DFT results

[B3LYP-D4/C-PCM] second intermediate in the aqueous cleavage of the Si-O bond of Si(OSiH3)(OH)2-OSiH3 (a cluster model of SiO2) by water, 3 further explicit waters, in pure water, associative path; at this point: adduct: Si-O distance (bond to the leaving group) = 1.807 Å
[ωB97X-D3(BJ)] reaction ReF₆(g) + SiH₄(g) → Re(SiH₃)F₅(g) + HF(g): reaction entropy at 298 K and 1 bar = 20.9 J/(mol K), zero-point contribution to the reaction enthalpy = 5.6 kJ/mol
[transition-state theory on ωB97M-V//r²SCAN+rVV10] amorphous HfO2 with 6.7 OH per nm², reaction O-H* + HfCp(NMe2)3 → O-Hf(C5H5)(NMe2)2* + HNMe2 (HfCp(NMe2)3 = (cyclopentadienyl)tris(dimethylamido)hafnium) at a full inhibitor layer of isopropanol (bound by iPrOH + OH* → C3H7O* + H2O; 5.0 per nm²), 1.19 nm² cell, gas at 10 Pa (remark: not checked against measurements; a surface atom is drawn up, over an unknown barrier; from a constrained structure, not a true saddle; one patch of a glass that a learned potential made; the final products' energy is unknown; with estimated vibrations): log10 of the net rate per site in s⁻¹, ignoring competing reactions (150 °C) = -76.1, log10 of the net rate per site in s⁻¹, ignoring competing reactions (250 °C) = -62.9, log10 of the net rate per site in s⁻¹, ignoring competing reactions (350 °C) = -54.0
[PBE0-D3(BJ)//ωB97X-D3(BJ)] gas-phase Pt(OAc)⁺ production via e⁻ + Pt(OAc)₂ → Pt(OAc)⁺ + OAc + 2e⁻ (remark: not checked against measurements): thermochemical threshold energy at 0 K = 12.67 eV